First-principles data

- hexagonal ScAuIn (space group #194): r²SCAN+D3(BJ)-ATM density of states within about 0.2 eV of the Fermi energy 0.467 states/eV per atom